Simulation summary

When a (10-10) film of PtCrSb2 (about 7 Å thick, with As for the outermost Sb) is calculated with DFT (PBEsol), the average nearest-neighbor distance ⟨dNN⟩ is 2.611 angstrom, the separation of the outermost nuclei along the surface normal is 5.197 angstrom and the minimum distance d_min from a substitution site to any atom in the rest of the slab is 2.595 angstrom.
We ran DFT (PBE) on the (100) ordered Si0.5Ge0.5O2 surface [Cmmm] (12.3 Å thick layer) and found that its average nearest-neighbor distance ⟨dNN⟩ is 1.791 angstrom, its separation of the film's two opposite outermost atomic planes is 11.90 angstrom and its separation of the closest pair of atoms is 1.708 angstrom.
We ran DFT (PBEsol) on the (100) surface plane of manganese arsenide Mn2As [P4/nmm] (7.1 Å thick layer) and found that its average nearest-neighbor distance ⟨dNN⟩ is 2.420 angstrom, its separation of the film's two opposite outermost atomic planes is 5.556 angstrom and its separation of the closest pair of atoms is 2.397 angstrom.
When a (001) film of CaSi (about 10 Å thick, with Sr for the outermost Ca) is calculated with DFT (PBEsol), the average nearest-neighbor distance ⟨dNN⟩ is 2.731 angstrom, the separation of the outermost nuclei along the surface normal is 8.550 angstrom and the minimum distance d_min from a substitution site to any atom in the rest of the slab is 3.125 angstrom.
When the (10-10) wurtzite InP surface [P6_3mc] (10.9 Å thick layer) is calculated with DFT (PBE), the average nearest-neighbor distance ⟨dNN⟩ is 2.536 angstrom, the separation of the film's two opposite outermost atomic planes is 9.044 angstrom and the separation of the closest pair of atoms is 2.472 angstrom.
We ran DFT (PBE) on the (110) ordered Al0.5Ga0.5As surface [P4/mmm] (13.4 Å thick layer) and found that its average nearest-neighbor distance ⟨dNN⟩ is 2.618 angstrom, its separation of the film's two opposite outermost atomic planes is 11.03 angstrom and its separation of the closest pair of atoms is 2.562 angstrom.
We ran DFT (PBEsol) on the (10-10) surface plane of indium vanadium carbide InVC2 [P6_3mc] (8.9 Å thick layer) and found that its average nearest-neighbor distance ⟨dNN⟩ is 1.945 angstrom, its separation of the film's two opposite outermost atomic planes is 7.433 angstrom and its separation of the closest pair of atoms is 1.817 angstrom.
We ran PBE+D3(BJ) on a two-dimensional structure of tin oxide SnO [Pmn2_1] (layer number N = 1) and found that its average nearest-neighbor distance ⟨dNN⟩ is 2.154 angstrom, its separation of the outermost nuclei along the surface normal is 2.685 angstrom and its lattice parameter along the a axis is 3.392 angstrom.
When the (11-20) As1 Ga1 In1 Sb1 surface [R3m] (4.4 Å thick layer) is calculated with DFT (PBE), the average nearest-neighbor distance ⟨dNN⟩ is 2.559 angstrom, the separation of the film's two opposite outermost atomic planes is 3.184 angstrom and the separation of the closest pair of atoms is 2.439 angstrom.
When a two-dimensional structure of Nb1 S1 Se1 [P-3m1] (4-layer-thick film) is calculated with PBE+D3(BJ), the average nearest-neighbor distance ⟨dNN⟩ is 2.505 angstrom, the separation of the outermost nuclei along the surface normal is 21.48 angstrom and the mean layer spacing is 6.055 angstrom.
We ran rev-vdW-DF2 on a two-dimensional structure of tin telluride SnTe [R-3m] (layer number N = 1) and found that its average nearest-neighbor distance ⟨dNN⟩ is 2.951 angstrom, its separation of the outermost nuclei along the surface normal is 5.430 angstrom and its lattice parameter along the a axis is 4.298 angstrom.
We ran DFT (PBE) on the (10-10) ordered Hf0.5Zr0.5C surface [R-3m] (3.8 Å thick layer) and found that its average nearest-neighbor distance ⟨dNN⟩ is 2.173 angstrom, its separation of the film's two opposite outermost atomic planes is 2.326 angstrom and its separation of the closest pair of atoms is 2.146 angstrom.
When a sheet of Bi6Te6SeS2 is calculated with DFT (PBE), the average nearest-neighbor distance ⟨dNN⟩ is 3.054 angstrom, the separation of the outermost nuclei along the surface normal is 7.155 angstrom, the lattice parameter along the a axis is 7.451 angstrom, the average distance d_avg from Se to the 6 nearest atoms is 3.093 angstrom and the average distance d_avg from S to the 6 nearest atoms is 3.052 angstrom.
We ran r2SCAN meta-GGA on the (10-10) 2H-GaSb surface (15.2 Å thick layer) and found that its average nearest-neighbor distance ⟨dNN⟩ is 2.632 angstrom, its separation of the film's two opposite outermost atomic planes is 13.06 angstrom and its separation of the closest pair of atoms is 2.571 angstrom.
We ran DFT (PBE) on the (110) chalcopyrite CuInSe2 surface (8.3 Å thick layer) and found that its average nearest-neighbor distance ⟨dNN⟩ is 2.443 angstrom, its separation of the film's two opposite outermost atomic planes is 6.712 angstrom and its separation of the closest pair of atoms is 2.341 angstrom.
We ran DFT (PBEsol) on the (0001) surface plane of cerium oxide Ce2O3 [P-3m1] (11.9 Å thick layer) and found that its average nearest-neighbor distance ⟨dNN⟩ is 2.356 angstrom, its separation of the film's two opposite outermost atomic planes is 10.17 angstrom and its separation of the closest pair of atoms is 2.291 angstrom.
When the (10-11) surface plane of heazlewoodite (Ni3S2) (12.2 Å thick layer) is calculated with DFT (PBE), the average nearest-neighbor distance ⟨dNN⟩ is 2.230 angstrom, the separation of the film's two opposite outermost atomic planes is 10.23 angstrom and the separation of the closest pair of atoms is 2.199 angstrom.
We ran DFT (PBE) on the (010) ordered In0.75Ga0.25N surface [Cm] (7.0 Å thick layer) and found that its average nearest-neighbor distance ⟨dNN⟩ is 2.022 angstrom, its separation of the film's two opposite outermost atomic planes is 5.698 angstrom and its separation of the closest pair of atoms is 1.871 angstrom.
When the (010) Ge1 Si5 W3 surface [Imm2] (9.8 Å thick layer) is calculated with DFT (PBE), the average nearest-neighbor distance ⟨dNN⟩ is 2.583 angstrom, the separation of the film's two opposite outermost atomic planes is 8.193 angstrom and the separation of the closest pair of atoms is 2.537 angstrom.
We ran DFT (PBE) on a (010) film of SnO2 (about 12 Å thick, with S for the outermost O) and found that its average nearest-neighbor distance ⟨dNN⟩ is 2.107 angstrom, its separation of the outermost nuclei along the surface normal is 11.83 angstrom and its minimum distance d_min from a substitution site to any atom in the rest of the slab is 2.345 angstrom.
We ran DFT (PBEsol) on the (100) D022 TiAl3 surface (5.7 Å thick layer) and found that its average nearest-neighbor distance ⟨dNN⟩ is 2.698 angstrom, its separation of the film's two opposite outermost atomic planes is 3.868 angstrom and its separation of the closest pair of atoms is 2.656 angstrom.
We ran DFT (PBEsol) on the (11-20) intermetallic MnFePtNi surface [R3m] (5.3 Å thick layer) (remark: not the ground state) and found that its average nearest-neighbor distance ⟨dNN⟩ is 2.434 angstrom, its separation of the film's two opposite outermost atomic planes is 4.284 angstrom and its separation of the closest pair of atoms is 2.336 angstrom.
When a (001) slab of hafnium silicide HfSi2 (≈9 Å thick, Hf → Zr substitution at the outermost Hf sites) is calculated with DFT (PBEsol), the average nearest-neighbor distance ⟨dNN⟩ is 2.521 angstrom, the separation of the outermost nuclei along the surface normal is 7.504 angstrom and the minimum distance d_min from a substitution site to any atom in the rest of the slab is 2.644 angstrom.
We ran DFT (PBEsol) on the (110) surface of ZrTiSi4 [F222] (8.5 Å film) and found that its average nearest-neighbor distance ⟨dNN⟩ is 2.535 angstrom, its separation of the film's two opposite outermost atomic planes is 7.574 angstrom and its separation of the closest pair of atoms is 2.452 angstrom.
We ran DFT-LDA on a (100) slab of nickel germanide NiGe (≈8 Å thick, Ge → Al substitution at the outermost Ge sites) and found that its average nearest-neighbor distance ⟨dNN⟩ is 2.311 angstrom, its separation of the outermost nuclei along the surface normal is 6.774 angstrom and its minimum distance d_min from a substitution site to any atom in the rest of the slab is 2.328 angstrom.
When the (100) intermetallic CoNiAl2 surface [P2_1] (13.8 Å thick layer) is calculated with DFT (PBE), the average nearest-neighbor distance ⟨dNN⟩ is 2.402 angstrom, the separation of the film's two opposite outermost atomic planes is 12.28 angstrom and the separation of the closest pair of atoms is 2.354 angstrom.
We ran DFT (PBE) on the (10-10) B35 FeGe surface (15.8 Å thick layer) and found that its average nearest-neighbor distance ⟨dNN⟩ is 2.451 angstrom, its separation of the film's two opposite outermost atomic planes is 14.21 angstrom and its separation of the closest pair of atoms is 2.412 angstrom.
When a two-dimensional structure of Pt1 Se1 Te1 [P3m1] (2-layer-thick film) is calculated with PBE+D3(BJ), the average nearest-neighbor distance ⟨dNN⟩ is 2.600 angstrom, the separation of the outermost nuclei along the surface normal is 7.712 angstrom and the mean layer spacing is 5.002 angstrom.
We ran DFT (PBE) on the (11-20) surface of Al2NP [P3m1] (5.2 Å film) and found that its average nearest-neighbor distance ⟨dNN⟩ is 1.978 angstrom, its separation of the film's two opposite outermost atomic planes is 4.357 angstrom and its separation of the closest pair of atoms is 1.819 angstrom.
We ran DFT-LDA on the (100) ordered NbAs0.5P0.5 surface [Imm2] (10.0 Å thick layer) and found that its average nearest-neighbor distance ⟨dNN⟩ is 2.469 angstrom, its separation of the film's two opposite outermost atomic planes is 8.558 angstrom and its separation of the closest pair of atoms is 2.350 angstrom.
We ran DFT (PBE) on a (100) slab of intermetallic IrRh5 (≈13-Å-thick layer, film plane {111} in the underlying cubic frame, outermost Rh exchanged for Pt) and found that its average nearest-neighbor distance ⟨dNN⟩ is 2.680 angstrom, its separation of the outermost nuclei along the surface normal is 11.22 angstrom and its minimum distance d_min from a substitution site to any atom in the rest of the slab is 2.789 angstrom.
We ran r2SCAN meta-GGA on the (010) surface plane of niobium oxide Nb2O5 [Pmmn] (6.4 Å thick layer) and found that its average nearest-neighbor distance ⟨dNN⟩ is 1.863 angstrom, its separation of the film's two opposite outermost atomic planes is 4.599 angstrom and its separation of the closest pair of atoms is 1.805 angstrom.